Simulation summary

HSE06 hybrid DFT gives neutral nitrogen in an interstitial position in tetragonal Ca2Cu3AlGe4 (space group P-4m2, tetragonal) (30-atom cell) an electronic density of states near the Fermi level (within about 0.4 eV) of 0.216 states/eV per atom.

r2SCAN meta-GGA predicts that a neutral Bi vacancy (8-fold site) in Ba2Ca4Bi3F2 (space group I4/mmm) (33-atom cell) has a mean outward relaxation of the nearest neighbours around the defect of -0.077 Å and a largest displacement of a host atom of 0.131 Å.

r2SCAN+SOC gives orthorhombic Ti3Pt2Si3 (space group Cmcm, orthorhombic) an electronic density of states near the Fermi level (within about 0.4 eV) of 0.560 states/eV per atom.

DFT-LDA gives a neutral Rh interstitial in HgRhF6 (space group R-3) (32-atom cell, from the pure elements) (remark: doubtful: it includes the strain energy of another functional's geometry) a defect formation energy of -0.61 eV.

MGGAC gives Ga substituting for In in Pd2Au3In (space group Fddd) (25% Ga) an electronic density of states near the Fermi level (within about 0.4 eV) of 0.324 states/eV per atom.

r2SCAN meta-GGA predicts that Se substituting for P (site 2 of 2) in Sc8P3S4 (space group C2/m) (1 in 6) has a unit-cell parameter a of 10.45 Å, a b-axis lattice constant of 10.47 Å, a unit-cell parameter c of 7.386 Å, a mean dopant-site bond length (CN = 6) of 2.699 Å and a relative change in mean atomic volume of 0.740 %.

r2SCAN meta-GGA gives a neutral arsenic-on-indium antisite in orthorhombic ordered In0.25Al0.75As0.25Sb0.75 (space group Amm2, orthorhombic) (32-atom cell, from the pure elements) a defect formation energy of 1.83 eV.

PBEsol+DMFT predicts that WTi3O8 (space group C2) has a largest screened d-shell local moment in the paramagnetic phase of 0.125 μ_B and a max. d-shell μ_inst of 1.263 μ_B.

BEEF-vdW gives monoclinic CoFe2Se4 (010) (space group C2/m, monoclinic) (8.7 Å film) a net spin moment of 0.44 Bohr magnetons per atom.

DFT (PBEsol) predicts that cadmium replacing thallium (8-fold site) in shandite-type Pd3Tl2S2 (1 in 8) has an electronic density of states near the Fermi level (within about 0.4 eV) of 0.476 states/eV per atom.

HSE06 hybrid DFT gives a neutral nitrogen vacancy (site 5 of 6) in monoclinic HfTa3N6 (space group P2_1/m, monoclinic) (40-atom cell) an electronic density of states near the Fermi level (within about 0.4 eV) of 0.153 states/eV per atom.

r2SCAN meta-GGA gives tetragonal TiNb7 (space group I4/mmm, tetragonal) an electronic density of states near the Fermi level (within about 0.4 eV) of 1.461 states/eV per atom.